Task: estimate the RPA@r2SCAN on r2SCAN+rVV10 geometries result for rock salt ZnO (stress-free) (remark: the same calculation in r2SCAN+rVV10 missed its lab check).
Answer: energy relative to the wurtzite phase 161.8 meV per formula unit

Task: estimate the transition-state theory on ωB97M-V//r2SCAN+rVV10 result for the reaction [C4H12NSi]* + Mo(CO)6 → [C4H12NSi]Mo(CO)5* + CO at a full inhibitor layer of bis(dimethylamino)dimethylsilane (bound by SiMe2(NMe2)2 + H* → SiC4H12N* + C2H7N; 2.1 per nm²), less one molecule per cell, on OH-terminated amorphous SiO₂ (4.1 OH nm⁻²) (1.45 nm² cell, gas at 10 Pa) (remark: not checked against measurements; an unconfirmed saddle; one patch of a glass that a learned potential made; the reference layer relaxed to a lower form; the slab has a lower form; with estimated vibrations).
Answer: log10 of the rate constant of the reaction from the adsorbed state in s⁻¹ (250 °C) -3.6

Q: What does a mean-field microkinetic model on optB88-vdW//rev-vdW-DF2 (worse than guessing on published processes) give for thermal ALD of TiAl on Al-terminated γ-TiAl(110) from Ti(N(CH3)2)3Cp, then Al(CH3)2Cl, then H2 (doses: 10 Pa for 2 s then 100 Pa for 10 s then 100 Pa for 10 s, with 5 s purges) (remark: this model missed its lab check; the model has no sink for the precursor's carbon, so any that stays limits growth; the cycles deposit an excess of the co-reactant's metal, with solid C favoured; the co-reactant alone keeps depositing its own metal)?
A: The net Al growth per cycle (400 °C) is 9.3 atoms/nm² and the net Ti growth per cycle (400 °C) is 0.00 atoms/nm².

Task: estimate the rev-vdW-DF2 result for the band of the O-H stretch of hydrogen-bonded OH bonded to two Hf (one mode per cell) at the reacting site before the step O-H* + O-HfCl3* → (O)2HfCl2* + HCl (earlier: HfCl4 binds at O-H and loses Cl as HCl) on hydroxylated m-HfO₂(1̄11) with 2.3 terminal and 2.3 bridging OH groups per nm² (1.3 nm² cell) (remark: not checked against measurements).
Answer: infrared intensity (per cell, field normal to the surface) 26 km/mol

Task: estimate the LAK ΔSCF on r2SCAN geometries result for a Ga atom (neighbours O at 1.79, 1.82, 1.83 and 1.96 Å; nearest metal Zn at 3.17 Å; 2.59 Å from the defect) at interstitial H (charge +1; as a hydroxyl; nearest metals Zn at 2.5 Å, In at 2.6 Å, Ga at 2.6 Å, Zn at 2.6 Å and Zn at 2.8 Å) in a-InGaZnO₄ at a low density of 4.75 g/cm³ (remark: not checked against measurements; a learned potential made the glass; includes a lasting rearrangement of the glass; without the cell's charged background, about 0.2 eV higher per unit of positive charge).
Answer: core-level Ga 2p binding-energy shift (relative to its element's mean in the defect-free film) -0.09 eV

Task: estimate the PBE0-D3(BJ)//ωB97X-D3(BJ) result for the gas-phase formation of Ga(C₂H₅)(CH₃)₂ and Al(C₂H₅)₂(CH₃) from Ga(CH₃)₃ and Al(C₂H₅)₃ via ligand exchange (remark: not checked against measurements).
Answer: reaction enthalpy at 298 K -3.3 kJ/mol

Q: What does rev-vdW-DF2 give for the reaction Ir(MeCp)(chd)* → Ir(chd)* + (MeCp)* on Ir(111) (chd: 1,3-cyclohexadiene) (remark: this method missed its lab check; the path may rise further; only an estimate, as no saddle converged)?
A: The activation barrier from the adsorbed reactant is 0.32 eV and the energy of the transition state relative to the gas-phase reactant is -0.86 eV.

Q: What does r2SCAN+rVV10//rev-vdW-DF2 give for the splitting of surface-bound CCHCHCHCHC into 2 surface-bound CHCHC fragments on silicon-terminated Mo₃Si(110) (remark: the same calculation in rev-vdW-DF2 missed its lab check)?
A: The activation barrier from the adsorbed reactant is 1.13 eV.

Q: What does optB88-vdW on rev-vdW-DF2 geometries give for an ordered monolayer of the alkene C12H7F17 (Si-H* + R-CH=CH2 → Si-CH2CH2R*, R = 1H,1H,2H,2H-perfluorodecyl) on Si(111), with one H on each top Si atom (remark: this kind of calculation missed its lab check)?
A: The packing density with the lowest energy per molecule (out of 2.23, 2.61 and 3.13) is 3.13 molecules/nm².

Task: estimate the transition-state theory on rev-vdW-DF2//r2SCAN+rVV10 result for the reaction SiH3CH3(g) → SiH2CH3* + H* (dissociative adsorption) at two bonded surface atoms (bare Ge and bare Ge) on otherwise H-saturated Si(110) (1.25 nm² cell) (remark: r2SCAN+rVV10 missed its lab check on barriers).
Answer: log10 of the rate of crossing the barrier in s⁻¹ (from the gas at 1 Torr, per free site, 400 °C) -1.7, log10 of the rate of crossing the barrier in s⁻¹ (from the gas at 1 Torr, per free site, 600 °C) -0.9, log10 of the rate of crossing the barrier in s⁻¹ (from the gas at 1 Torr, per free site, 800 °C) -0.3, log10 of the rate of crossing the barrier in s⁻¹ (from the gas at 1 Torr, per free site, 1000 °C) 0.1, log10 of the rate constant of crossing the barrier in s⁻¹ (from the adsorbed state, 400 °C) 6.1 and log10 of the rate constant of crossing the barrier in s⁻¹ (from the adsorbed state, 600 °C) 7.5

Q: What does r2SCAN-D4//ωB97X-D3(BJ) give for the gas-phase dissociation PH2Me → PH2 + CH3 (remark: not checked against measurements)?
A: The bond dissociation energy at 0 K is 2.75 eV.

Q: What does r2SCAN+rVV10 give for an unsupported ultrathin film of alpha-phase Al₂O₃ (corundum, R3̄c) consisting of 8 cation layers parallel to (101̄0) (indexed on a 4.8 × 4.8 × 13.0 Å cell, bare) (remark: not checked against measurements)?
A: The mean cation Bader charge in cation layer 1 (counted from the surface, mean of both faces) is 2.49 e, the mean cation Bader charge in cation layer 2 (counted from the surface, mean of both faces) is 2.51 e, the mean cation Bader charge in cation layer 3 (counted from the surface, mean of both faces) is 2.51 e and the mean cation Bader charge in cation layer 4 (counted from the surface, mean of both faces) is 2.52 e.